{"formula": "CdTi2Se4", "sg": "Fd-3m", "xc": "DFT-r2SCAN", "bulk modulus K [GPa]": 69}
{"formula": "K9MnGa4O10(OH)4F4", "sg": "C222", "xc": "DFT-HSE06", "calculated smallest valence-to-conduction band separation at the same k-point [eV]": 1.17, "bandgap calculated with spin–orbit coupling (SOC) [eV]": 1.17}
{"formula": "SrSb₂Te₄", "sg": "P2₁/m, #11", "xc": "DFT-r2SCAN", "enthalpy of formation [eV/atom]": -0.6}
{"formula": "V₂OCl₄", "sg": "P4₂/m, #84", "xc": "r2SCAN+U+rVV10", "volumetric mass density [g/cm^3]": 3.08, "energy relative to the most stable decomposition products [meV per atom]": 38}
{"formula": "MnRu₂Se₅", "sg": "Cmc2₁, #36", "xc": "r2SCAN+rVV10", "calculated electronic band gap [eV]": 0.0}
{"formula": "HfTi3O5", "sg": "C2/m", "xc": "r2SCAN+U", "remark": "the magnetic order is undecided", "largest atomic magnetic moment [Bohr magnetons]": 1.08, "saturation magnetization [T]": 0.13, "magnitude of the spin polarization at the Fermi level [%]": 34}
{"formula": "ZrVTe₄", "sg": "Pnma, #62", "xc": "r2SCAN+rVV10", "magnetization M [Bohr magnetons per atom]": 0.4}
{"formula": "LiGaGeSe₄", "sg": "I4̄, #82", "xc": "HSEsol", "calculated electronic band gap [eV]": 2.8}
{"formula": "Ag₂ZnPtS₄", "sg": "C2/m, #12", "xc": "r2SCAN+rVV10", "magnetization M [Bohr magnetons per atom]": 0.0}
{"formula": "Ni₃Pd₅Te", "sg": "C2/m, #12", "xc": "DFT-PBEsol", "remark": "the magnetic order is undecided", "magnetization M [Bohr magnetons per atom]": 0.2}
{"formula": "CuMn₃O₄", "sg": "C2/m, #12", "xc": "r2SCAN+U", "energy gain ΔE of the spin-spiral (SS) state vs. the lowest collinear state [meV per magnetic atom]": 3.4, "spin-spiral rotation angle per unit length [° per nm]": 483, "modulation period of the spiral spin structure [angstrom]": 7, "spin-spiral turn angle between the closest neighbors that turn, measured from collinear alignment [degrees]": 35}
{"formula": "HfMnZn2", "sg": "Pmm2", "xc": "DFT-r2SCAN", "volumetric mass density [g/cm^3]": 9.64, "energy relative to the most stable decomposition products [meV per atom]": 31, "energy of cohesion [eV/atom]": 3.33, "DOS at the Fermi level [per eV per atom]": 0.50}
{"formula": "Li3CuTe2", "sg": "P-4m2", "xc": "AFQMC on cohesion (with the RPA's size correction)", "AFQMC atomization energy per atom [eV/atom]": 3.14, "ratio of the correlation contribution to the total cohesive energy [%]": 38}
{"formula": "Sr₂BiFeO₆", "sg": "P2₁/c, #14", "xc": "r2SCAN+U", "bulk modulus K [GPa]": 146}
{"formula": "K₂CuMn₂(SH)S₃", "sg": "Pmc2₁, #26", "xc": "a study of an altermagnet's splitting in HSE06 (with r2SCAN's k-mesh correction)", "remark": "from a coarse k-mesh", "HSE06 mean altermagnetic band splitting [eV]": 0.075}
{"formula": "BaPbSn", "sg": "P2/m", "xc": "HSE06 with spin-orbit coupling", "E_inv (HSE06, negative for inverted bands) [eV]": -1.97}
{"formula": "CsMg(BF₄)₃", "sg": "R3c, #161", "xc": "DFT-r2SCAN", "volumetric mass density [g/cm^3]": 2.88, "energy relative to the most stable decomposition products [meV per atom]": 2, "energy of cohesion [eV/atom]": 5.13}
{"formula": "In2CrTe6", "sg": "P1", "xc": "r2SCAN+rVV10", "volume per atom [Å³ per atom]": 33}
{"formula": "S (sulphur)", "sg": "R3̄, #148", "xc": "r2SCAN+D4", "enthalpy of formation [eV/atom]": 0.0, "experiment": "S (monoclinic, P21/c): formation enthalpy = 0.3 kJ/mol (298 K, relative to rhombic S)"}
{"formula": "NiHf2O5", "sg": "P21/c", "xc": "r2SCAN+U", "volume per atom [Å³ per atom]": 11}
{"formula": "zinc-blende AlP", "sg": "F-43m", "xc": "DFT-HSE06", "calculated electronic band gap [eV]": 2.3, "experiment": "band gap = 2.52 eV (zincblende, 300 K, indirect)"}
{"formula": "Hf₂Nb₂Mn₆GaAl(101̄0) surface", "sg": "P3m1, #156", "xc": "DFT-r2SCAN", "surface energy [J/m2]": 2.2}
{"formula": "RbAuBr₃", "sg": "C2/m, #12", "xc": "r2SCAN+rVV10", "magnetization M [Bohr magnetons per atom]": 0.0}
{"formula": "BiOF (bismuth oxide fluoride)", "sg": "R3, #146", "xc": "DD-RSH-CAM with spin-orbit coupling", "calculated DD-RSH-CAM direct–fundamental gap difference E_g,dir − E_g [eV]": 0.28}
{"formula": "V₄O₅", "sg": "I4/m, #87", "xc": "DFT-HSE06", "magnetization M [Bohr magnetons per atom]": 0.0}
{"formula": "Ag₂CuPO₄", "sg": "P2₁/c, #14", "xc": "r2SCAN+rVV10", "volume per atom [Å³ per atom]": 13}
{"formula": "In2SnO4", "sg": "C2/c", "xc": "r2SCAN+rVV10", "volumetric mass density [g/cm^3]": 6.48, "energy relative to the most stable decomposition products [meV per atom]": 48, "energy of cohesion [eV/atom]": 4.61}
{"formula": "Ba2MoN2", "sg": "P4/nmm", "xc": "DFT-r2SCAN", "volumetric mass density [g/cm^3]": 4.68, "energy relative to the most stable decomposition products [meV per atom]": 352, "energy of cohesion [eV/atom]": 4.37, "DOS at the Fermi level [per eV per atom]": 0.49}
{"formula": "SrSc₂O₂", "sg": "P4/nmm, #129", "xc": "DFT-r2SCAN", "enthalpy of formation [eV/atom]": -2.5}
{"formula": "rucklidgeite (PbBi₂Te₄)", "sg": "R3̄m, #166", "xc": "r2SCAN+rVV10", "volume per atom [Å³ per atom]": 35}
{"formula": "NbVS₄", "sg": "Pbcm, #57", "xc": "r2SCAN+rVV10", "magnetization M [Bohr magnetons per atom]": 0.0}
{"formula": "ordered Rb₀.₆Li₀.₄I", "sg": "Pnma, #62", "xc": "DFT-r2SCAN", "magnetization M [Bohr magnetons per atom]": 0.0}